First-principles data

BaSr<sub>2</sub>MgTe<sub>4</sub> (P-1) was studied in SevenNet-l3i5 (machine-learned potential), where its Hill-averaged shear modulus G<sub>H</sub> equals 14.52 GPa, its E<sub>VRH</sub> equals 37.95 GPa, its highest zone-center phonon frequency of the computed cell equals 158.6 1/cm, its total energy with respect to the P2/m configuration with 46% unlike-atom pairs equals -20.42 meV atom⁻¹, its VRH Poisson's ratio equals 0.307 and its longitudinal wave speed c<sub>L</sub> in a polycrystal equals 3.297 km s⁻¹.
Sc<sub>2</sub>MnCo<sub>3</sub> (P-3m1) was studied in PET-OMat-S (machine-learned potential), where its Hill-averaged shear modulus G<sub>H</sub> equals 59.04 GPa, its E<sub>VRH</sub> equals 152.4 GPa, its stiffness matrix element C11 equals 201.2 GPa, its stiffness matrix element C12 equals 81.30 GPa, its stiffness matrix element C13 equals 80.79 GPa and its stiffness matrix element C33 equals 204.2 GPa.
CrPt<sub>12</sub> (Im-3) was studied in SevenNet-l3i5 (machine-learned potential) (remark: not the ground state), where its Hill-averaged shear modulus G<sub>H</sub> equals 70.41 GPa, its E<sub>VRH</sub> equals 188.0 GPa, its stiffness matrix element C11 equals 291.2 GPa, its stiffness matrix element C12 equals 139.0 GPa, its stiffness matrix element C44 equals 66.86 GPa and its VRH Poisson's ratio equals 0.335.
SrMgAl4 (P6/mmm) was studied in PET-OMat-S (machine-learned potential), where its Hill-averaged shear modulus G<sub>H</sub> equals 19.84 GPa, its E<sub>VRH</sub> equals 51.51 GPa, its VRH Poisson's ratio equals 0.298, its longitudinal wave speed c<sub>L</sub> in a polycrystal equals 5.078 km s⁻¹, its transverse sound velocity v<sub>t</sub> of the polycrystalline aggregate equals 2.724 km s⁻¹ and its Debye temperature from elastic constants equals 319.6 K.
Within r2SCAN, TiPd<sub>2</sub>O<sub>6</sub> (P-31m) is found to have a Hill-averaged shear modulus G<sub>H</sub> of 111.8 GPa, an E<sub>VRH</sub> of 288.4 GPa, a stiffness matrix element C11 of 404.7 GPa, a stiffness matrix element C12 of 170.8 GPa and a stiffness matrix element C13 of 178.0 GPa.
Ag<sub>2</sub>Ga<sub>2</sub>STe<sub>3</sub> (P1) (P1 atomic arrangement with 58% mixed pairs) was studied in PET-OMAD-S (machine-learned potential), where its Hill-averaged shear modulus G<sub>H</sub> equals 15.25 GPa, its E<sub>VRH</sub> equals 41.26 GPa, its highest zone-center phonon frequency of the computed cell equals 313.2 1/cm, its energy per atom referenced to the C2 atomic arrangement equals 44.41 meV atom⁻¹, its VRH Poisson's ratio equals 0.353 and its longitudinal wave speed c<sub>L</sub> in a polycrystal equals 3.409 km s⁻¹.
Within MACE-MPA-0 (machine-learned potential), In<sub>2</sub>SnO (P6<sub>3</sub>/mmc) is found to have a Hill-averaged shear modulus G<sub>H</sub> of 10.17 GPa, an E<sub>VRH</sub> of 28.61 GPa, a stiffness matrix element C11 of 63.11 GPa, a stiffness matrix element C12 of 46.64 GPa, a stiffness matrix element C13 of 39.05 GPa and a stiffness matrix element C33 of 87.55 GPa.
Within PBEsol, NaBiHf2O6 (C2/m) is found to have a Hill-averaged shear modulus G<sub>H</sub> of 32.43 GPa, an E<sub>VRH</sub> of 79.41 GPa, a VRH Poisson's ratio of 0.225, a longitudinal wave speed c<sub>L</sub> in a polycrystal of 3.635 km s⁻¹ and a transverse sound velocity v<sub>t</sub> of the polycrystalline aggregate of 2.167 km s⁻¹.
Within PBEsol, InGeP (P3m1) is found to have a Hill-averaged shear modulus G<sub>H</sub> of 35.97 GPa, an E<sub>VRH</sub> of 91.06 GPa, a stiffness matrix element C11 of 116.9 GPa, a stiffness matrix element C12 of 39.58 GPa, a stiffness matrix element C13 of 33.63 GPa and a stiffness matrix element C33 of 136.0 GPa.
Sr<sub>3</sub>Ca<sub>3</sub>As<sub>4</sub>N<sub>2</sub> (P-62m) was studied in PET-OMAD-S+D3(BJ) (machine-learned potential), where its Hill-averaged shear modulus G<sub>H</sub> equals 20.18 GPa, its E<sub>VRH</sub> equals 53.89 GPa, its stiffness matrix element C11 equals 97.35 GPa, its stiffness matrix element C12 equals 43.13 GPa, its stiffness matrix element C13 equals 28.35 GPa and its stiffness matrix element C33 equals 97.33 GPa.
Within rigid-ion Morse (force field), MgAl2SnO6 (R3) is found to have a Hill-averaged shear modulus G<sub>H</sub> of 95.04 GPa, an E<sub>VRH</sub> of 245.7 GPa, a stiffness matrix element C11 of 374.8 GPa, a stiffness matrix element C12 of 153.9 GPa, a stiffness matrix element C13 of 106.9 GPa and a stiffness matrix element C33 of 311.3 GPa.
Within PET-OMat-S (machine-learned potential), Pd<sub>5</sub>Cd (C2/m) is found to have a Hill-averaged shear modulus G<sub>H</sub> of 41.35 GPa, an E<sub>VRH</sub> of 113.1 GPa, a VRH Poisson's ratio of 0.367, a longitudinal wave speed c<sub>L</sub> in a polycrystal of 4.207 km s⁻¹, a transverse sound velocity v<sub>t</sub> of the polycrystalline aggregate of 1.927 km s⁻¹ and a Debye temperature from elastic constants of 256.5 K.